DFT results

Task: estimate the LAK ΔSCF on r²SCAN geometries result for an O atom (neighbours Ga at 1.82 Å (which has 3 O), Ga at 1.82 Å (5 O), In at 2.54 Å (6 O); 2.67 Å from the defect) at an O vacancy holding one H (charge -1; as H on metal; the missing O was bonded to 1 In and 2 Ga; nearest metals Ga at 1.7 Å, Ga at 1.8 Å, In at 2.5 Å, Ga at 3.4 Å and Zn at 3.4 Å) in non-crystalline InGaZnO₄ formed by cooling at 270 kelvin per picosecond (remark: not checked against measurements; a learned potential made the glass; metals trap two of the electrons, and in HSE06 such forms are almost never as stable as charge +1; includes a lasting rearrangement of the glass; without the cell's charged background, about 0.2 eV higher per unit of positive charge).
Answer: O 1s core-level shift (CLS) from the mean O binding energy in the pristine film -0.22 eV